Calculated properties

tetradymite-type Sb2Te2Se [No. 166], H in an interstitial position (H_i) / HSE06 / (+/0) donor level above the valence band: 0.35 eV / (+/0) donor level below the conduction band: 0.00 eV